DFT results

Within r2SCAN+rVV10, RbBC8 [P-62m, No. 189] is found to have a K0 of 92 GPa.